Relaxed structures from a DFT study of SiHCH3 adsorbed on Si/Ti-terminated Ti5Si3(0001)

They can include metastable forms and reference structures, such as a clean host or a free molecule. Learned potentials proposed many of the starting structures, and made any amorphous part.

A slab (CH4Si37Ti54, net moment 2.1 μB), relaxed in rev-vdW-DF2 with the first 48 atoms held:
96
Lattice="12.894 0 0 -6.447 11.1665 0 0 0 25" pbc="T T F"
Si 6.447 0.807 6
Si 2.525 1.458 6
Si 10.369 1.458 6
Ti 0 1.858 6
Ti 4.838 2.793 6
Ti 8.056 2.793 6
Si 0 4.529 6
Si 3.922 5.18 6
Si 8.972 5.18 6
Ti 6.447 5.58 6
Ti -1.609 6.515 6
Ti 1.609 6.515 6
Si 6.447 8.251 6
Si -2.525 8.902 6
Si 2.525 8.902 6
Ti 0 9.303 6
Ti -4.838 10.237 6
Ti 4.838 10.237 6
Ti 4.298 0 7.276
Ti 8.596 0 7.276
Ti -2.149 3.722 7.276
Ti 2.149 3.722 7.276
Ti -4.298 7.444 7.276
Ti 4.298 7.444 7.276
Ti 1.609 0.929 8.552
Ti 11.285 0.929 8.552
Ti 6.447 1.864 8.552
Si 3.922 2.264 8.552
Si 8.972 2.264 8.552
Si 0 2.915 8.552
Ti 4.838 4.651 8.552
Ti 8.056 4.651 8.552
Ti 0 5.586 8.552
Si -2.525 5.987 8.552
Si 2.525 5.987 8.552
Si 6.447 6.637 8.552
Ti -1.609 8.373 8.552
Ti 1.609 8.373 8.552
Ti 6.447 9.308 8.552
Si -3.922 9.709 8.552
Si 3.922 9.709 8.552
Si 0 10.36 8.552
Ti 4.298 0 9.829
Ti 8.596 0 9.829
Ti -2.149 3.722 9.829
Ti 2.149 3.722 9.829
Ti -4.298 7.444 9.829
Ti 4.298 7.444 9.829
Ti -1.582 6.527 11.038
Ti -0.005 9.269 11.031
Si 6.449 0.755 11.124
Si 2.554 1.475 11.089
Si 10.351 1.47 11.077
Ti 0.005 1.824 11.078
Ti 4.869 2.808 11.087
Ti 8.033 2.806 11.086
Si -0.002 4.495 11.119
Si 3.887 5.203 11.111
Si 9.012 5.203 11.119
Ti 6.449 5.549 11.086
Ti 1.575 6.527 11.055
Si 6.447 8.224 11.084
Si -2.555 8.916 11.115
Si 2.548 8.916 11.113
Ti -4.865 10.256 11.086
Ti 4.866 10.252 11.082
Ti 4.27 0.003 12.543
Ti 8.642 0.021 12.534
Ti 2.147 3.716 12.54
Ti 10.75 3.682 12.533
Ti 4.322 7.457 12.541
Ti 8.566 7.471 12.538
Ti 1.635 0.934 13.472
Ti 11.269 0.944 13.468
Ti 6.448 1.866 13.48
Ti 8.051 4.646 13.479
Ti 4.822 4.659 13.481
Ti -0.024 5.582 13.536
Ti -1.577 8.341 13.532
Ti 1.637 8.4 13.547
Ti 6.46 9.28 13.476
Si -2.548 5.975 13.558
Si 2.515 6.005 13.625
Si 0.014 10.384 13.559
Si 3.955 2.286 13.687
Si 8.936 2.288 13.706
Si 0.008 2.865 13.672
Si 6.447 6.591 13.698
Si -3.949 9.724 13.701
Si 3.979 9.735 13.684
Si 0.134 7.534 15.288
H -1.346 8.144 15.469
H -0.222 4.93 15.572
C -0.069 5.86 16.199
H 0.82 5.635 16.804
H -0.964 5.888 16.837

A slab (CH4Si37Ti54, net moment 1.9 μB), relaxed in rev-vdW-DF2 with the first 48 atoms held:
96
Lattice="12.894 0 0 -6.447 11.1665 0 0 0 25" pbc="T T F"
Si 6.447 0.807 6
Si 2.525 1.458 6
Si 10.369 1.458 6
Ti 0 1.858 6
Ti 4.838 2.793 6
Ti 8.056 2.793 6
Si 0 4.529 6
Si 3.922 5.18 6
Si 8.972 5.18 6
Ti 6.447 5.58 6
Ti -1.609 6.515 6
Ti 1.609 6.515 6
Si 6.447 8.251 6
Si -2.525 8.902 6
Si 2.525 8.902 6
Ti 0 9.303 6
Ti -4.838 10.237 6
Ti 4.838 10.237 6
Ti 4.298 0 7.276
Ti 8.596 0 7.276
Ti -2.149 3.722 7.276
Ti 2.149 3.722 7.276
Ti -4.298 7.444 7.276
Ti 4.298 7.444 7.276
Ti 1.609 0.929 8.552
Ti 11.285 0.929 8.552
Ti 6.447 1.864 8.552
Si 3.922 2.264 8.552
Si 8.972 2.264 8.552
Si 0 2.915 8.552
Ti 4.838 4.651 8.552
Ti 8.056 4.651 8.552
Ti 0 5.586 8.552
Si -2.525 5.987 8.552
Si 2.525 5.987 8.552
Si 6.447 6.637 8.552
Ti -1.609 8.373 8.552
Ti 1.609 8.373 8.552
Ti 6.447 9.308 8.552
Si -3.922 9.709 8.552
Si 3.922 9.709 8.552
Si 0 10.36 8.552
Ti 4.298 0 9.829
Ti 8.596 0 9.829
Ti -2.149 3.722 9.829
Ti 2.149 3.722 9.829
Ti -4.298 7.444 9.829
Ti 4.298 7.444 9.829
Ti 4.859 2.807 11.036
Ti 8.03 2.803 11.042
Si 6.446 0.775 11.12
Si 2.56 1.481 11.118
Si 10.339 1.479 11.11
Ti 0.003 1.834 11.084
Si 0.001 4.513 11.072
Si 3.882 5.199 11.086
Si 9 5.195 11.093
Ti 6.437 5.532 11.081
Ti -1.585 6.535 11.077
Ti 1.58 6.542 11.075
Si 6.45 8.208 11.107
Si -2.554 8.919 11.093
Si 2.562 8.92 11.099
Ti 0.004 9.271 11.081
Ti -4.867 10.258 11.084
Ti 4.871 10.255 11.086
Ti -2.096 3.735 12.532
Ti 2.102 3.746 12.534
Ti -4.296 7.446 12.544
Ti 4.318 7.435 12.548
Ti -2.148 11.141 12.54
Ti 2.156 11.157 12.541
Ti 1.601 0.921 13.477
Ti 11.294 0.923 13.467
Ti 6.457 2.03 13.465
Ti 4.747 4.633 13.494
Ti 8.123 4.646 13.483
Ti 0.003 5.586 13.466
Ti -1.604 8.4 13.47
Ti 1.613 8.402 13.472
Ti 6.45 9.286 13.476
Si 3.892 2.246 13.581
Si 8.999 2.27 13.612
Si 0.003 2.866 13.717
Si -2.476 6.018 13.669
Si 2.481 6.022 13.675
Si 6.471 6.591 13.694
Si -3.956 9.723 13.688
Si 3.959 9.721 13.681
Si 0.005 10.369 13.672
Si 6.426 4.207 15.29
H 4.922 4.74 15.371
C 6.698 3.983 17.146
H 7.724 3.654 17.351
H 5.994 3.232 17.537
H 6.516 4.932 17.673

A slab (CH4Si37Ti54, net moment 1.9 μB), relaxed in rev-vdW-DF2 with the first 48 atoms held:
96
Lattice="12.894 0 0 -6.447 11.1665 0 0 0 25" pbc="T T F"
Si 6.447 0.807 6
Si 2.525 1.458 6
Si 10.369 1.458 6
Ti 0 1.858 6
Ti 4.838 2.793 6
Ti 8.056 2.793 6
Si 0 4.529 6
Si 3.922 5.18 6
Si 8.972 5.18 6
Ti 6.447 5.58 6
Ti -1.609 6.515 6
Ti 1.609 6.515 6
Si 6.447 8.251 6
Si -2.525 8.902 6
Si 2.525 8.902 6
Ti 0 9.303 6
Ti -4.838 10.237 6
Ti 4.838 10.237 6
Ti 4.298 0 7.276
Ti 8.596 0 7.276
Ti -2.149 3.722 7.276
Ti 2.149 3.722 7.276
Ti -4.298 7.444 7.276
Ti 4.298 7.444 7.276
Ti 1.609 0.929 8.552
Ti 11.285 0.929 8.552
Ti 6.447 1.864 8.552
Si 3.922 2.264 8.552
Si 8.972 2.264 8.552
Si 0 2.915 8.552
Ti 4.838 4.651 8.552
Ti 8.056 4.651 8.552
Ti 0 5.586 8.552
Si -2.525 5.987 8.552
Si 2.525 5.987 8.552
Si 6.447 6.637 8.552
Ti -1.609 8.373 8.552
Ti 1.609 8.373 8.552
Ti 6.447 9.308 8.552
Si -3.922 9.709 8.552
Si 3.922 9.709 8.552
Si 0 10.36 8.552
Ti 4.298 0 9.829
Ti 8.596 0 9.829
Ti -2.149 3.722 9.829
Ti 2.149 3.722 9.829
Ti -4.298 7.444 9.829
Ti 4.298 7.444 9.829
Ti 8.034 2.805 11.035
Ti 6.452 5.553 11.043
Si 6.45 0.764 11.086
Si 2.561 1.483 11.108
Si 10.331 1.478 11.119
Ti -0.003 1.823 11.086
Ti 4.884 2.809 11.079
Si 0 4.496 11.092
Si 3.894 5.197 11.094
Si 9.001 5.195 11.119
Ti -1.584 6.535 11.08
Ti 1.579 6.527 11.075
Si 6.444 8.216 11.11
Si -2.56 8.925 11.099
Si 2.538 8.911 11.072
Ti -0.009 9.264 11.076
Ti -4.87 10.258 11.085
Ti 4.857 10.252 11.084
Ti 4.298 0.02 12.548
Ti -2.126 3.735 12.54
Ti 2.143 3.724 12.544
Ti -4.295 7.455 12.541
Ti 4.262 7.484 12.532
Ti 2.151 11.114 12.534
Ti 1.627 0.942 13.476
Ti 11.295 0.925 13.477
Ti 6.507 1.797 13.495
Ti 7.912 4.579 13.464
Ti 4.808 4.71 13.484
Ti -0.025 5.579 13.47
Ti -1.636 8.363 13.472
Ti 1.609 8.377 13.466
Ti 6.448 9.319 13.468
Si 9.003 2.247 13.579
Si 6.429 6.656 13.614
Si 3.947 2.307 13.688
Si 0.004 2.878 13.692
Si -2.535 5.986 13.671
Si 2.474 6.014 13.667
Si -3.951 9.734 13.68
Si 3.964 9.736 13.717
Si -0.009 10.304 13.678
Si 6.049 3.468 15.291
H 6.326 1.896 15.373
C 6.12 3.819 17.145
H 5.895 4.874 17.349
H 7.124 3.584 17.532
H 5.39 3.19 17.677

A slab (CH4Si37Ti54, net moment 1.9 μB), relaxed in rev-vdW-DF2 with the first 48 atoms held:
96
Lattice="12.894 0 0 -6.447 11.1665 0 0 0 25" pbc="T T F"
Si 6.447 0.807 6
Si 2.525 1.458 6
Si 10.369 1.458 6
Ti 0 1.858 6
Ti 4.838 2.793 6
Ti 8.056 2.793 6
Si 0 4.529 6
Si 3.922 5.18 6
Si 8.972 5.18 6
Ti 6.447 5.58 6
Ti -1.609 6.515 6
Ti 1.609 6.515 6
Si 6.447 8.251 6
Si -2.525 8.902 6
Si 2.525 8.902 6
Ti 0 9.303 6
Ti -4.838 10.237 6
Ti 4.838 10.237 6
Ti 4.298 0 7.276
Ti 8.596 0 7.276
Ti -2.149 3.722 7.276
Ti 2.149 3.722 7.276
Ti -4.298 7.444 7.276
Ti 4.298 7.444 7.276
Ti 1.609 0.929 8.552
Ti 11.285 0.929 8.552
Ti 6.447 1.864 8.552
Si 3.922 2.264 8.552
Si 8.972 2.264 8.552
Si 0 2.915 8.552
Ti 4.838 4.651 8.552
Ti 8.056 4.651 8.552
Ti 0 5.586 8.552
Si -2.525 5.987 8.552
Si 2.525 5.987 8.552
Si 6.447 6.637 8.552
Ti -1.609 8.373 8.552
Ti 1.609 8.373 8.552
Ti 6.447 9.308 8.552
Si -3.922 9.709 8.552
Si 3.922 9.709 8.552
Si 0 10.36 8.552
Ti 4.298 0 9.829
Ti 8.596 0 9.829
Ti -2.149 3.722 9.829
Ti 2.149 3.722 9.829
Ti -4.298 7.444 9.829
Ti 4.298 7.444 9.829
Ti 8.033 2.805 11.035
Ti 6.451 5.553 11.043
Si 6.45 0.764 11.086
Si 2.56 1.482 11.107
Si 10.33 1.478 11.119
Ti -0.003 1.823 11.086
Ti 4.884 2.809 11.081
Si 0 4.496 11.092
Si 3.895 5.197 11.094
Si 9 5.195 11.12
Ti -1.584 6.535 11.081
Ti 1.579 6.527 11.075
Si 6.444 8.216 11.11
Si -2.56 8.926 11.099
Si 2.538 8.911 11.072
Ti -0.009 9.264 11.076
Ti -4.87 10.258 11.085
Ti 4.857 10.252 11.084
Ti 4.298 0.022 12.548
Ti -2.126 3.736 12.54
Ti 2.145 3.722 12.544
Ti -4.295 7.454 12.541
Ti 4.263 7.484 12.532
Ti 2.151 11.113 12.534
Ti 1.627 0.942 13.476
Ti 11.296 0.925 13.477
Ti 6.509 1.794 13.493
Ti 7.91 4.577 13.466
Ti 4.808 4.711 13.483
Ti -0.025 5.579 13.47
Ti -1.637 8.362 13.472
Ti 1.609 8.377 13.466
Ti 6.449 9.319 13.468
Si 9.004 2.247 13.578
Si 6.429 6.657 13.615
Si 3.95 2.309 13.693
Si 0.004 2.878 13.691
Si -2.535 5.986 13.672
Si 2.474 6.013 13.666
Si -3.95 9.734 13.679
Si 3.964 9.736 13.717
Si -0.009 10.303 13.677
Si 6.038 3.461 15.29
H 6.328 1.892 15.371
C 6.091 3.81 17.145
H 5.856 4.862 17.35
H 7.095 3.584 17.537
H 5.365 3.173 17.671
